{"formula": "CaMg2AsSb", "sg": "P3m1, #156", "case": "(11-20)-oriented surface, 11.2 Å film", "xc": "MS-PBEl", "EA [eV]": 3.0}
{"formula": "GaNbO4", "sg": "Pnc2", "case": "(010) surface, 9.3 Å film", "xc": "HSE", "EA [eV]": 5.0}
{"formula": "CdAt2", "case": "neutral antisite astatine on the cadmium sublattice in a sheet, 36-atom cell", "xc": "HSE12", "EA [eV]": 4.8}
{"formula": "KICl2", "sg": "C2/c, #15", "case": "(001)-oriented surface, 17.3 Å film", "xc": "sX-LDA", "EA [eV]": 4.0}
{"formula": "scandium indium selenide ScInSe2", "sg": "R-3m, #166", "case": "(11-20)-oriented surface, 7.7 Å film", "xc": "GGA-PBEsol", "EA [eV]": 3.6}
{"formula": "thorium chloride ThCl4", "sg": "I4_1/a, #88", "case": "(110)-oriented surface, 9.1 Å film", "xc": "r²SCAN", "EA [eV]": 4.3}
{"formula": "ScSeS", "sg": "C2/m", "case": "(110) surface, 14.5 Å film", "xc": "HSE", "EA [eV]": 3.2}
{"formula": "hexagonal K3Bi", "sg": "P63/mmc", "case": "(0001) surface, 16.3 Å film", "xc": "r2SCAN+SOC", "EA [eV]": 2.0}
{"formula": "ordered Cd0.25Zn0.75Te", "sg": "Cm, #8", "case": "(010)-oriented surface, 10.9 Å film", "xc": "r2SCAN+D4", "EA [eV]": 3.4}
{"formula": "BiSF", "sg": "P63mc", "case": "(11-20) surface, 4.0 Å film", "xc": "HISS", "EA [eV]": 3.0}
{"formula": "WZ AlAs", "case": "(11-20)-oriented surface, 18.0 Å film", "xc": "rSCAN", "EA [eV]": 3.8, "measured": "AlAs (zincblende, F-43m): electron affinity = 3.5 eV (298 K)"}
{"formula": "cubic Rb3Bi", "case": "(110)-oriented surface, 15.8 Å film", "xc": "MS-PBEl", "EA [eV]": 2.2}